Calculations on O_i in wurtzite gallium(III) nitride in P63mc (net spin 1 μB at charge -1 and 0 μB at charge -2, in a metastable form at charge -2) with HSE (remark: one charge is never the lowest (negative U); from an extrapolated curve; such barriers missed their lab check, and real ones can be far lower) yield a classical activation energy for hole capture at charge -2, from the CC diagram of 0.97 eV.
With r²SCAN, we obtain for the (Vac_O + In_Hf) complex in monoclinic hafnium dioxide in P21/c (on the O site with 3 Hf neighbours at a mean 2.08 Å, net spin 0 μB at charge +1 and 1 μB at charge 0) (remark: one charge is never the lowest (negative U); the host also self-traps holes; such barriers missed their lab check, and real ones can be far lower) a classical activation energy for hole capture at charge 0, from the CC diagram of 0.61 eV and a Marcus activation energy for hole capture by the defect in charge state 0 of 0.52 eV.
With DD-r²SCAN, we obtain for the (Sb_Si + Au_Si) complex in diamond cubic elemental silicon in Fd-3m (net spin 2 μB at charge 0 and 1 μB at charge -1) (remark: the spin is unsure; from an extrapolated curve; such barriers missed their lab check, and real ones can be far lower) a classical electron capture barrier at charge 0 from the configuration coordinate diagram of 0.11 eV and a classical activation energy for hole capture at charge -1, from the CC diagram of 0.60 eV.
Calculations on Vac_Si in 4H-carborundum (on the quasi-cubic site of Si, net spin 2 μB at charge -2 and 1 μB at charge -3) with HSE (remark: the carrier changes its orbital on the way; from an extrapolated curve; such barriers missed their lab check, and real ones can be far lower) yield a classical electron capture barrier at charge -2 from the configuration coordinate diagram of 0.01 eV.
With r²SCAN, we obtain for Ta on Si's site in β-Si3N4 in P63/m (net spin 1 μB at charge 0 and 0 μB at charge -1) (remark: the spin is unsure; a lower electronic state was found; from an extrapolated curve; such barriers missed their lab check, and real ones can be far lower) a classical activation energy for hole capture at charge -1, from the CC diagram of 1.23 eV.
With r²SCAN, we obtain for As_O in quartz (silicon dioxide) in P3221 (net spin 1 μB at charge +2 and 0 μB at charge +1, in a metastable form at charge +1) (remark: it has rearranged away from the named sites; a lower electronic state was found; a lower state was found; such barriers missed their lab check, and real ones can be far lower) a classical activation energy for hole capture at charge +1, from the CC diagram of 0.60 eV and a Marcus activation energy for hole capture by the defect in charge state +1 of 0.53 eV.